{"compound": "orthorhombic Ag2PbSnTe3", "space_group": "#62", "method": "derived from perturbation theory for the dielectric response (r2SCAN)", "mean Born charge of Pb [e]": 5.22, "largest principal refractive index": 5.05}